glassy InGaZnO4, O atom (bonded to 3 In; to 2 In and 1 Zn without the defect; 2.23 Å from the defect) at an O vacancy holding one H (charge +1; as H on metal; the missing O was bonded to 3 In; nearest metals In at 2.0 Å, In at 2.1 Å, In at 2.3 Å, Zn at 3.1 Å and In at 3.1 Å) / LAK on r²SCAN geometries (remark: such values missed their lab check; a learned potential made the glass) / ¹⁷O NMR quadrupolar coupling parameter C_Q 5.02 MHz